Simulation summary

## monoclinic hafnium oxide, cobalt interstitial defect, charge +2, spin 1/2, about Ci symmetry, nucleus: Hf with 7 O at 2.02 to 2.27 Å, 4.69 Å from the atom with the most spin, mean of 2 alike
PBEsol on HSE06 geometries results
net spin on the atom (in its Voronoi cell): 0.003 electrons

## c-silicon, substitutional scandium, charge 0, spin 1/2, about Cs symmetry, nucleus: Si with 4 Si at 2.35 to 2.36 Å, 7.17 Å from the atom with the most spin, mean of 2 alike
PBEsol on HSE06 geometries results
remark: sensitive to the k-mesh
net spin on the atom (in its Voronoi cell): 0.009 electrons

## 4H-SiC in P63mc, interstitial H next to interstitial O, 4H polytype, charge 0, spin 1/2, about C1 symmetry, nucleus: Si with 4 C at 1.87 to 1.90 Å, 2.75 Å from the atom with the most spin
DD-PBE0 on HSE06 geometries results
remark: this charge is never the stable one
net spin on the atom (in its Voronoi cell): 0.059 electrons

## β-silicon nitride, carbon at the silicon position paired with phosphorus at the silicon position, charge 0, spin 1/2, about C1 symmetry, nucleus: Si with 4 N at 1.73 to 1.77 Å, 3.0 Å from the atom with the most spin
HSE06 results
net spin on the atom (in its Voronoi cell): 0.021 electrons
net s spin on the atom (in its PAW sphere): 0.008 electrons
net p spin on the atom (in its PAW sphere): 0.010 electrons
net d spin on the atom (in its PAW sphere): 0.002 electrons

## cubic diamond (carbon), divacancy (V2), charge +1, spin 1/2, about Cs symmetry, nucleus: C with 4 C at 1.54 to 1.56 Å, 4.4 Å from the atom with the most spin
r²SCAN on HSE06 geometries results
remark: may be spin-contaminated
net spin on the atom (in its Voronoi cell): -0.023 electrons

## quartz (silica) in P3221, gold interstitial defect, charge +2, spin 1/2, about C2 symmetry, nucleus: Si with 4 O at 1.57 to 1.70 Å, 2.91 Å from the atom with the most spin, mean of 2 alike
r²SCAN on HSE06 geometries results
net spin on the atom (in its Voronoi cell): 0.000 electrons

## tetragonal hafnium silicate (HfSiO4) in I41/amd, vacancy on the oxygen sublattice, charge +1, spin 1/2, about Cs symmetry, nucleus: Si with 3 O at 1.61 Å, with the most spin
r²SCAN on HSE06 geometries results
remark: this charge is never the stable one
net spin on the atom (in its Voronoi cell): 0.527 electrons

## cubic yttrium oxide, oxygen self-interstitial, charge -1, spin 1/2, about C1 symmetry, nucleus: Y with 6 O at 2.24 to 2.30 Å, 4.21 Å from the atom with the most spin
HSE06 results
remark: this charge is never the stable one
net spin on the atom (in its Voronoi cell): 0.003 electrons
net p spin on the atom (in its PAW sphere): 0.005 electrons
net d spin on the atom (in its PAW sphere): 0.003 electrons
net f spin on the atom (in its PAW sphere): 0.002 electrons

## monoclinic zirconia, oxygen self-interstitial, charge +1, spin 1/2, about C1 symmetry, nucleus: O with 1 O at 1.36 Å and 3 Zr at 2.19 to 2.79 Å, part of the defect and with the most spin
r²SCAN on HSE06 geometries results
remark: this charge is never the stable one
net spin on the atom (in its Voronoi cell): 0.502 electrons

## sinoite (disilicon dinitride oxide), titanium at the silicon position, charge -2, spin 1, about C1 symmetry, nucleus: Si with 3 N at 1.64 to 1.75 Å and 1 O at 1.65 Å, 3.13 Å from the atom with the most spin
HSE06 results
remark: this charge is never the stable one; the ground state is unsure
net spin on the atom (in its Voronoi cell): 0.016 electrons
net s spin on the atom (in its PAW sphere): 0.003 electrons
net p spin on the atom (in its PAW sphere): 0.005 electrons
net d spin on the atom (in its PAW sphere): 0.003 electrons

## monoclinic IGZO (InGaZnO4) in P2/m, iridium at the gallium position, Ga and Zn ordered in rows, charge +3, spin 1/2, about Cs symmetry, nucleus: In with 6 O at 2.12 to 2.31 Å, 3.71 Å from the atom with the most spin, mean of 2 alike
r²SCAN on HSE06 geometries results
net spin on the atom (in its Voronoi cell): 0.001 electrons

## zincblende SiGe, vacancy on the silicon sublattice paired with a hydrogen interstitial defect, an ordered alloy, charge -1, spin 1, about C3v symmetry, nucleus: Ge with 4 Si at 2.40 Å, 4.06 Å from the atom with the most spin, mean of 3 alike
HSE06 results
net spin on the atom (in its Voronoi cell): 0.024 electrons
net s spin on the atom (in its PAW sphere): 0.002 electrons
net p spin on the atom (in its PAW sphere): 0.013 electrons
net d spin on the atom (in its PAW sphere): 0.001 electrons

## monoclinic HZO (HfZrO4) in Pc, fluorine at the oxygen position paired with a vacancy on the oxygen sublattice, polar orthorhombic phase, Hf and Zr in alternate (001) planes, charge 0, spin 1/2, on the O site with 2 Hf and 1 Zr at a mean 2.11 Å and the O site with 2 Hf and 2 Zr at a mean 2.19 Å, about C1 symmetry, nucleus: F with 2 Hf at 2.19 to 2.28 Å, 1 Zr at 2.31 Å and 1 O at 2.50 Å, part of the defect, 5.12 Å from the atom with the most spin
PBEsol on HSE06 geometries results
net spin on the atom (in its Voronoi cell): 0.006 electrons